Q: What does r2SCAN give for Ba3Ge2B6O16 (space group P-1) (at 300 K)?
A: The upper cut-off frequency enclosing 50% of the integrated spectral thermal conductivity κ(ω) is 56 cm-1 and the upper cut-off frequency enclosing 90% of the integrated spectral thermal conductivity κ(ω) is 240 cm-1.

Q: What does r2SCAN give for DySCl (space group P21/c) (at 600 K)?
A: The upper cut-off frequency enclosing 50% of the integrated spectral thermal conductivity κ(ω) is 48 cm-1 and the upper cut-off frequency enclosing 90% of the integrated spectral thermal conductivity κ(ω) is 221 cm-1.

Q: What does r2SCAN give for MnGa2AlS6 (space group C2/c) (at 300 K)?
A: The upper cut-off frequency enclosing 50% of the integrated spectral thermal conductivity κ(ω) is 45 cm-1 and the upper cut-off frequency enclosing 90% of the integrated spectral thermal conductivity κ(ω) is 90 cm-1.

Q: What does r2SCAN give for Zr2RuPtSb2 (space group I-42d) (at 300 K)?
A: The upper cut-off frequency enclosing 50% of the integrated spectral thermal conductivity κ(ω) is 61 cm-1 and the upper cut-off frequency enclosing 90% of the integrated spectral thermal conductivity κ(ω) is 146 cm-1.